RPBE//r2SCAN+rVV10 run on partially Cl-substituted Si(110):H (one H per top Si atom, 7.2 H nm⁻² exchanged for Cl), removal of one surface atom as SiCl(g), 1.25 nm² cell (remark: not checked against measurements; an upper bound) finished: energy of removal at the most favourable site found, using surface ligands where any are needed = 3.77 eV
rev-vdW-DF2//r2SCAN+rVV10 run on H-covered Cu(111) at a coverage of 13.7 H atoms/nm², starting from the clean surface, removal of one surface atom as Cu(g), 0.66 nm² cell (remark: not checked against measurements; an upper bound) finished: energy of removal at the most favourable site found, using surface ligands where any are needed = 4.38 eV
r2SCAN+rVV10 run on HCl-exposed a-HfO2 (initially 6.7 OH/nm²), HCl uptake 6.7 nm⁻², removal of one surface atom as H2O(g), 1.20 nm² cell (remark: not checked against measurements; a rebuilt layer, which a real surface needn't reach; an upper bound; one patch of a glass that a learned potential made) finished: energy of removal at the most favourable site found, using surface ligands where any are needed = 0.69 eV
rev-vdW-DF2//r2SCAN+rVV10 run on restructured amorphous InGaZnO4 bearing OH groups, of which 5.2 per nm² have been replaced with chlorine, removal of one surface atom as GaCl3(g), 1.16 nm² cell (remark: not checked against measurements; a rebuilt layer, which a real surface needn't reach; an upper bound; one patch of a glass that a learned potential made) finished: energy of removal at the most favourable site found, using surface ligands where any are needed = 4.25 eV
RPBE//r2SCAN+rVV10 run on H-covered Al(110) at a coverage of 8.9 H atoms/nm², starting from the clean surface, removal of one surface atom as AlH(g), 0.90 nm² cell (remark: not checked against measurements; a rebuilt layer, which a real surface needn't reach; an upper bound) finished: energy of removal at the most favourable site found, using surface ligands where any are needed = 2.42 eV
HSE06//r2SCAN+rVV10 run on (2×1)-reconstructed Si0.5Ge0.5(100) surface with every dimer atom capped by a single Cl, after adsorbing 1.6 × 10¹⁴ O atoms/cm², removal of one surface atom as GeO(g), 1.23 nm² cell (remark: not checked against measurements; a rebuilt layer, which a real surface needn't reach; an upper bound; one random arrangement of the alloy) finished: energy of removal at the most favourable site found, using surface ligands where any are needed = 4.23 eV